Relaxed structures from a DFT study of CH3 adsorbed on Ru(10-15) precovered with 2.2 tmm per nm²

They can include metastable forms and reference structures, such as a clean host or a free molecule. Learned potentials proposed many of the starting structures, and made any amorphous part.

A slab (C13H21Ru80), relaxed in rev-vdW-DF2 with the first 40 atoms held:
114
Lattice="12.5651 0 0 -1.1695 10.7792 0 0 0 22.5" pbc="T T F"
Ru 6.883 0.747 6
Ru 6.591 3.442 6
Ru 6.299 6.136 6
Ru 6.006 8.831 6
Ru 0.308 0.034 6.134
Ru 0.016 2.728 6.134
Ru -0.276 5.423 6.134
Ru -0.569 8.118 6.134
Ru 4.544 1.856 6.804
Ru 4.252 4.551 6.804
Ru 3.96 7.246 6.804
Ru 3.667 9.941 6.804
Ru 10.535 1.143 6.937
Ru 10.242 3.838 6.937
Ru 9.95 6.533 6.937
Ru 9.657 9.227 6.937
Ru 2.498 0.271 7.607
Ru 2.205 2.966 7.607
Ru 1.913 5.661 7.607
Ru 1.621 8.355 7.607
Ru 8.196 2.252 7.741
Ru 7.903 4.947 7.741
Ru 7.611 7.642 7.741
Ru 7.318 10.337 7.741
Ru 0.159 1.381 8.411
Ru -0.134 4.075 8.411
Ru -0.426 6.77 8.411
Ru -0.718 9.465 8.411
Ru 6.149 0.667 8.544
Ru 5.857 3.362 8.544
Ru 5.564 6.057 8.544
Ru 5.272 8.752 8.544
Ru 10.385 2.49 9.214
Ru 10.092 5.185 9.214
Ru 9.8 7.88 9.214
Ru 9.508 10.574 9.214
Ru 3.81 1.777 9.348
Ru 3.518 4.471 9.348
Ru 3.225 7.166 9.348
Ru 2.933 9.861 9.348
Ru 8.348 0.902 10.012
Ru 8.058 3.6 10.013
Ru 7.761 6.298 10.015
Ru 7.464 8.992 10.018
Ru 1.769 0.186 10.116
Ru 1.48 2.888 10.131
Ru 1.177 5.573 10.121
Ru 0.894 8.279 10.126
Ru 6 2.015 10.779
Ru 5.716 4.717 10.778
Ru 5.415 7.409 10.773
Ru 5.123 10.098 10.77
Ru 11.979 1.321 10.923
Ru 11.39 6.679 10.941
Ru 11.092 9.369 10.917
Ru 11.674 3.99 10.965
Ru 3.935 0.424 11.638
Ru 3.654 3.112 11.621
Ru 3.344 5.823 11.638
Ru 3.05 8.51 11.624
Ru 9.316 5.111 11.725
Ru 9.062 7.804 11.7
Ru 8.772 10.495 11.709
Ru 9.604 2.394 11.75
Ru 1.599 1.523 12.338
Ru 1.316 4.248 12.32
Ru 1.008 6.943 12.318
Ru 0.691 9.599 12.32
Ru 7.529 0.858 12.465
Ru 7.292 3.524 12.45
Ru 6.949 6.184 12.46
Ru 6.693 8.912 12.518
Ru 11.364 8.06 13.116
Ru 10.969 10.698 13.095
Ru 11.94 2.625 13.152
Ru 4.993 4.618 13.24
Ru 11.568 5.371 13.17
Ru 5.309 1.949 13.272
Ru 4.678 7.29 13.261
Ru 4.381 10.062 13.256
H 9.003 5.939 14.525
H 1.929 1.689 14.554
C 7.222 8.976 14.627
C 0.99 2.281 14.666
C 9.967 5.466 14.73
H 7.868 8.118 14.846
H 7.703 9.938 14.841
C 5.231 3.167 15.05
C 12.395 1.52 15.112
H 1.192 3.268 15.093
H 9.889 4.441 15.088
C 5.849 8.838 15.077
C 12.434 0.077 15.188
C 11.179 2.282 15.177
H 5.206 4.3 15.213
C -0.234 5.68 15.217
C 11.044 6.314 15.155
C 10.907 7.764 15.158
H 10.24 1.74 15.32
C 5.302 7.514 15.288
C 5.04 10.021 15.285
H 0.641 6.314 15.385
H 9.894 8.131 15.364
H 4.323 2.786 15.549
H -0.33 10.431 15.469
H 6.762 0.15 15.551
H 6.134 2.868 15.604
H 6.032 6.745 15.569
H 11.223 3.247 15.682
H -0.162 4.693 15.674
H -0.894 8.288 15.744
H 10.418 10.398 15.715
H 4.376 7.469 15.879
H 4.127 9.876 15.88

A slab (C13H21Ru80), relaxed in rev-vdW-DF2 with the first 40 atoms held:
114
Lattice="12.5651 0 0 -1.1695 10.7792 0 0 0 22.5" pbc="T T F"
Ru 6.883 0.747 6
Ru 6.591 3.442 6
Ru 6.299 6.136 6
Ru 6.006 8.831 6
Ru 0.308 0.034 6.134
Ru 0.016 2.728 6.134
Ru -0.276 5.423 6.134
Ru -0.569 8.118 6.134
Ru 4.544 1.856 6.804
Ru 4.252 4.551 6.804
Ru 3.96 7.246 6.804
Ru 3.667 9.941 6.804
Ru 10.535 1.143 6.937
Ru 10.242 3.838 6.937
Ru 9.95 6.533 6.937
Ru 9.657 9.227 6.937
Ru 2.498 0.271 7.607
Ru 2.205 2.966 7.607
Ru 1.913 5.661 7.607
Ru 1.621 8.355 7.607
Ru 8.196 2.252 7.741
Ru 7.903 4.947 7.741
Ru 7.611 7.642 7.741
Ru 7.318 10.337 7.741
Ru 0.159 1.381 8.411
Ru -0.134 4.075 8.411
Ru -0.426 6.77 8.411
Ru -0.718 9.465 8.411
Ru 6.149 0.667 8.544
Ru 5.857 3.362 8.544
Ru 5.564 6.057 8.544
Ru 5.272 8.752 8.544
Ru 10.385 2.49 9.214
Ru 10.092 5.185 9.214
Ru 9.8 7.88 9.214
Ru 9.508 10.574 9.214
Ru 3.81 1.777 9.348
Ru 3.518 4.471 9.348
Ru 3.225 7.166 9.348
Ru 2.933 9.861 9.348
Ru 8.345 0.9 10.016
Ru 8.053 3.602 10.011
Ru 7.762 6.295 10.011
Ru 7.467 8.989 10.01
Ru 1.768 0.197 10.124
Ru 1.475 2.884 10.115
Ru 1.182 5.584 10.123
Ru 0.881 8.271 10.107
Ru 5.996 2.018 10.78
Ru 5.724 4.715 10.784
Ru 5.427 7.407 10.784
Ru 5.12 10.095 10.785
Ru 11.971 1.309 10.935
Ru 11.683 3.985 10.941
Ru 11.39 6.698 10.947
Ru 11.099 9.372 10.936
Ru 3.93 0.434 11.629
Ru 3.649 3.107 11.63
Ru 3.345 5.807 11.629
Ru 3.047 8.499 11.608
Ru 9.615 2.401 11.719
Ru 9.345 5.107 11.715
Ru 9.033 7.791 11.732
Ru 8.775 10.49 11.707
Ru 1.599 1.515 12.319
Ru 1.303 4.264 12.313
Ru 1.012 6.882 12.323
Ru 0.735 9.661 12.302
Ru 7.543 0.856 12.451
Ru 7.276 3.535 12.458
Ru 6.963 6.2 12.467
Ru 6.694 8.935 12.53
Ru 11.639 5.337 13.107
Ru 11.059 10.732 13.116
Ru 11.886 2.659 13.165
Ru 4.997 4.644 13.242
Ru 4.686 7.251 13.237
Ru 11.338 8.058 13.161
Ru 5.299 1.94 13.283
Ru 4.407 10.04 13.312
H 9.356 2.912 14.63
C 6.911 9.24 14.689
C 10.376 2.555 14.8
H 0.992 8.934 14.916
H 7.628 10.045 14.901
C 5.001 3.215 15.021
C 0.084 8.317 14.951
C 11.083 4.948 15.116
C 10.241 8.156 15.073
H 7.266 8.269 15.06
C 4.545 8.492 15.058
H 9.271 8.647 15.091
C 5.538 9.55 15.119
H 10.447 1.533 15.174
C 0.152 3.022 15.194
C 11.372 3.518 15.162
H 4.868 4.34 15.208
H 10.016 5.181 15.241
C 11.402 8.98 15.207
C 11.304 10.435 15.216
C 6.227 0.102 15.314
H 0.964 3.744 15.322
H 0.247 7.31 15.341
H 4.966 7.454 15.252
H 6.972 0.898 15.396
H 4.069 2.767 15.408
H 10.255 7.143 15.465
H 0.829 0.15 15.554
H 0.342 2.039 15.618
H 3.597 8.633 15.588
H 11.585 0.03 15.742
H 5.857 2.961 15.663
H 11.729 5.557 15.764
H 5.327 0.251 15.918

A slab (C13H21Ru80), relaxed in rev-vdW-DF2 with the first 40 atoms held:
114
Lattice="12.5651 0 0 -1.1695 10.7792 0 0 0 22.5" pbc="T T F"
Ru 6.883 0.747 6
Ru 6.591 3.442 6
Ru 6.299 6.136 6
Ru 6.006 8.831 6
Ru 0.308 0.034 6.134
Ru 0.016 2.728 6.134
Ru -0.276 5.423 6.134
Ru -0.569 8.118 6.134
Ru 4.544 1.856 6.804
Ru 4.252 4.551 6.804
Ru 3.96 7.246 6.804
Ru 3.667 9.941 6.804
Ru 10.535 1.143 6.937
Ru 10.242 3.838 6.937
Ru 9.95 6.533 6.937
Ru 9.657 9.227 6.937
Ru 2.498 0.271 7.607
Ru 2.205 2.966 7.607
Ru 1.913 5.661 7.607
Ru 1.621 8.355 7.607
Ru 8.196 2.252 7.741
Ru 7.903 4.947 7.741
Ru 7.611 7.642 7.741
Ru 7.318 10.337 7.741
Ru 0.159 1.381 8.411
Ru -0.134 4.075 8.411
Ru -0.426 6.77 8.411
Ru -0.718 9.465 8.411
Ru 6.149 0.667 8.544
Ru 5.857 3.362 8.544
Ru 5.564 6.057 8.544
Ru 5.272 8.752 8.544
Ru 10.385 2.49 9.214
Ru 10.092 5.185 9.214
Ru 9.8 7.88 9.214
Ru 9.508 10.574 9.214
Ru 3.81 1.777 9.348
Ru 3.518 4.471 9.348
Ru 3.225 7.166 9.348
Ru 2.933 9.861 9.348
Ru 8.344 0.905 10.018
Ru 8.061 3.601 10.018
Ru 7.765 6.29 10.031
Ru 7.469 8.991 10.015
Ru 1.765 0.193 10.126
Ru 1.475 2.881 10.114
Ru 1.188 5.587 10.131
Ru 0.885 8.272 10.12
Ru 5.996 2.011 10.775
Ru 5.714 4.713 10.755
Ru 5.415 7.4 10.77
Ru 5.117 10.097 10.772
Ru 11.971 1.296 10.939
Ru 11.692 4.003 10.945
Ru 11.381 6.697 10.934
Ru 11.099 9.376 10.95
Ru 3.917 0.425 11.625
Ru 3.636 3.113 11.632
Ru 3.341 5.821 11.642
Ru 9.634 2.41 11.713
Ru 9.342 5.091 11.728
Ru 9.032 7.798 11.72
Ru 3.04 8.504 11.651
Ru 8.773 10.499 11.698
Ru 1.552 1.519 12.34
Ru 1.319 4.237 12.314
Ru 0.992 6.889 12.338
Ru 0.723 9.648 12.321
Ru 7.588 0.802 12.503
Ru 7.248 3.542 12.455
Ru 6.969 6.196 12.492
Ru 6.653 8.883 12.455
Ru 11.874 2.688 13.114
Ru 11.634 5.259 13.129
Ru 11.06 10.75 13.134
Ru 5.29 1.963 13.238
Ru 4.924 4.589 13.245
Ru 11.301 8.04 13.168
Ru 4.721 7.314 13.311
Ru 4.375 10.019 13.255
C 8.228 0.73 14.582
H 8.861 8.426 14.715
H 8.841 1.615 14.787
H 7.585 10.569 14.791
C 11.433 4.107 14.937
H 7.138 6.363 14.88
C 6.255 7.029 14.939
C 9.87 8.031 14.857
C 6.852 0.781 15.023
H 11.637 2.99 15.094
C 6.194 2.053 15.17
H 9.916 7.01 15.247
C -0.344 8.325 15.161
C 10.925 8.947 15.192
C 10.732 10.397 15.205
H 6.878 2.901 15.29
H 10.401 4.253 15.297
C 4.967 4.925 15.333
C 5.011 6.385 15.305
C 3.83 7.197 15.329
H 6.505 8.013 15.339
H 0.548 8.951 15.268
C 4.955 10.338 15.283
H 2.871 6.681 15.43
H 9.719 10.719 15.479
H -0.406 4.577 15.621
H -0.247 7.316 15.571
H 0.111 0.178 15.748
H 4.023 4.507 15.716
H 5.561 9.519 15.677
H 5.84 4.473 15.813
H 3.863 8.197 15.757
H 4.012 10.472 15.836
H 5.336 2.083 15.857

A slab (C13H21Ru80), relaxed in rev-vdW-DF2 with the first 40 atoms held:
114
Lattice="12.5651 0 0 -1.1695 10.7792 0 0 0 22.5" pbc="T T F"
Ru 6.883 0.747 6
Ru 6.591 3.442 6
Ru 6.299 6.136 6
Ru 6.006 8.831 6
Ru 0.308 0.034 6.134
Ru 0.016 2.728 6.134
Ru -0.276 5.423 6.134
Ru -0.569 8.118 6.134
Ru 4.544 1.856 6.804
Ru 4.252 4.551 6.804
Ru 3.96 7.246 6.804
Ru 3.667 9.941 6.804
Ru 10.535 1.143 6.937
Ru 10.242 3.838 6.937
Ru 9.95 6.533 6.937
Ru 9.657 9.227 6.937
Ru 2.498 0.271 7.607
Ru 2.205 2.966 7.607
Ru 1.913 5.661 7.607
Ru 1.621 8.355 7.607
Ru 8.196 2.252 7.741
Ru 7.903 4.947 7.741
Ru 7.611 7.642 7.741
Ru 7.318 10.337 7.741
Ru 0.159 1.381 8.411
Ru -0.134 4.075 8.411
Ru -0.426 6.77 8.411
Ru -0.718 9.465 8.411
Ru 6.149 0.667 8.544
Ru 5.857 3.362 8.544
Ru 5.564 6.057 8.544
Ru 5.272 8.752 8.544
Ru 10.385 2.49 9.214
Ru 10.092 5.185 9.214
Ru 9.8 7.88 9.214
Ru 9.508 10.574 9.214
Ru 3.81 1.777 9.348
Ru 3.518 4.471 9.348
Ru 3.225 7.166 9.348
Ru 2.933 9.861 9.348
Ru 8.369 0.891 10.03
Ru 8.052 3.598 10.014
Ru 7.75 6.291 10.005
Ru 7.477 9.001 10.02
Ru 1.757 0.195 10.124
Ru 1.464 2.883 10.123
Ru 1.184 5.579 10.124
Ru 0.881 8.286 10.123
Ru 5.989 2.015 10.786
Ru 5.72 4.716 10.782
Ru 5.412 7.4 10.793
Ru 5.116 10.101 10.784
Ru 11.679 3.989 10.941
Ru 11.389 6.7 10.935
Ru 11.099 9.385 10.929
Ru 11.971 1.294 10.96
Ru 3.929 0.429 11.609
Ru 3.645 3.107 11.617
Ru 3.348 5.827 11.636
Ru 3.053 8.503 11.596
Ru 9.616 2.415 11.726
Ru 9.355 5.108 11.701
Ru 9.071 7.758 11.673
Ru 8.722 10.468 11.872
Ru 1.595 1.524 12.335
Ru 1.309 4.252 12.32
Ru 0.982 6.894 12.32
Ru 0.733 9.62 12.41
Ru 7.514 0.879 12.467
Ru 7.265 3.524 12.454
Ru 6.938 6.204 12.47
Ru 6.701 8.895 12.494
Ru 11.66 5.372 13.119
Ru 11.274 8.03 13.11
Ru 11.055 10.742 13.142
Ru 11.874 2.688 13.174
Ru 5.003 4.654 13.245
Ru 5.309 1.949 13.324
Ru 4.712 7.297 13.252
Ru 4.373 10.031 13.305
C 8.314 9.925 13.984
H 7.521 9.124 14.246
H 9.125 0.067 14.477
C 1.458 9.451 14.504
H 9.369 3.405 14.563
H 9.092 7.359 14.607
C 9.597 9.472 14.601
C 9.923 8.067 14.727
C 10.311 2.883 14.757
H 1.145 8.444 14.826
C 2.884 9.68 14.818
C 4.575 0.235 15.05
H 3.805 1.021 15.022
C 5.306 3.323 15.037
H 3.405 7.577 14.964
C 3.862 8.601 14.958
H 0.838 10.204 15.01
H 5.446 4.466 15.136
H 10.181 1.882 15.164
C 0.125 3 15.207
C 11.43 3.688 15.166
C 11.314 5.142 15.19
C 10.47 10.453 15.187
H 1.03 3.598 15.353
H 10.307 5.503 15.434
H 11.19 0.574 15.603
H 0.171 1.996 15.63
H 6.207 2.965 15.563
H 4.403 3.094 15.626
H 10.581 7.829 15.579
H -0.463 5.667 15.746
H 4.623 8.719 15.741
H 5.319 0.366 15.843
H 11.29 10.056 15.8

A slab (C12H18Ru80), relaxed in rev-vdW-DF2 with the first 40 atoms held:
110
Lattice="12.5651 0 0 -1.1695 10.7792 0 0 0 22.5" pbc="T T F"
Ru 6.883 0.747 6
Ru 6.591 3.442 6
Ru 6.299 6.136 6
Ru 6.006 8.831 6
Ru 0.308 0.034 6.134
Ru 0.016 2.728 6.134
Ru -0.276 5.423 6.134
Ru -0.569 8.118 6.134
Ru 4.544 1.856 6.804
Ru 4.252 4.551 6.804
Ru 3.96 7.246 6.804
Ru 3.667 9.941 6.804
Ru 10.535 1.143 6.937
Ru 10.242 3.838 6.937
Ru 9.95 6.533 6.937
Ru 9.657 9.227 6.937
Ru 2.498 0.271 7.607
Ru 2.205 2.966 7.607
Ru 1.913 5.661 7.607
Ru 1.621 8.355 7.607
Ru 8.196 2.252 7.741
Ru 7.903 4.947 7.741
Ru 7.611 7.642 7.741
Ru 7.318 10.337 7.741
Ru 0.159 1.381 8.411
Ru -0.134 4.075 8.411
Ru -0.426 6.77 8.411
Ru -0.718 9.465 8.411
Ru 6.149 0.667 8.544
Ru 5.857 3.362 8.544
Ru 5.564 6.057 8.544
Ru 5.272 8.752 8.544
Ru 10.385 2.49 9.214
Ru 10.092 5.185 9.214
Ru 9.8 7.88 9.214
Ru 9.508 10.574 9.214
Ru 3.81 1.777 9.348
Ru 3.518 4.471 9.348
Ru 3.225 7.166 9.348
Ru 2.933 9.861 9.348
Ru 8.349 0.903 10.008
Ru 8.061 3.599 10.009
Ru 7.761 6.297 10.009
Ru 7.463 8.991 10.018
Ru 1.774 0.186 10.12
Ru 1.48 2.888 10.132
Ru 1.178 5.572 10.121
Ru 0.892 8.278 10.125
Ru 6.004 2.019 10.79
Ru 5.712 4.71 10.785
Ru 5.415 7.409 10.777
Ru 5.123 10.095 10.775
Ru 11.976 1.322 10.925
Ru 11.388 6.678 10.942
Ru 11.093 9.367 10.917
Ru 11.675 3.992 10.966
Ru 3.935 0.423 11.639
Ru 3.648 3.121 11.648
Ru 3.34 5.824 11.641
Ru 3.047 8.514 11.618
Ru 9.61 2.396 11.745
Ru 9.32 5.111 11.722
Ru 9.064 7.806 11.698
Ru 8.772 10.495 11.709
Ru 1.595 1.517 12.34
Ru 1.314 4.25 12.321
Ru 1.008 6.939 12.316
Ru 0.691 9.602 12.319
Ru 7.552 0.85 12.457
Ru 7.268 3.514 12.468
Ru 6.958 6.185 12.455
Ru 6.697 8.909 12.52
Ru 11.366 8.06 13.119
Ru 10.969 10.698 13.096
Ru 5.327 1.963 13.22
Ru 11.941 2.626 13.152
Ru 5.032 4.615 13.217
Ru 11.562 5.371 13.172
Ru 4.672 7.289 13.259
Ru 4.377 10.06 13.256
H 8.991 5.965 14.513
H 1.895 1.702 14.59
C 7.22 8.968 14.632
C 0.952 2.286 14.695
C 9.951 5.482 14.722
H 7.7 9.931 14.846
H 7.868 8.111 14.851
C 12.353 1.521 15.12
H 1.143 3.273 15.123
H 9.858 4.458 15.079
C 5.847 8.829 15.078
C 12.395 0.078 15.193
C 11.135 2.281 15.158
C -0.253 5.669 15.223
C 11.033 6.319 15.154
C 10.91 7.769 15.162
H 10.192 1.739 15.277
C 5.297 7.505 15.287
C 5.037 10.012 15.285
H 0.63 6.29 15.397
H 9.902 8.146 15.371
H -0.373 10.435 15.491
H 6.757 0.141 15.555
H 6.022 6.733 15.568
H 11.165 3.246 15.663
H -0.2 4.682 15.683
H -0.884 8.285 15.746
H 10.371 10.397 15.705
H 4.369 7.463 15.875
H 4.122 9.864 15.877
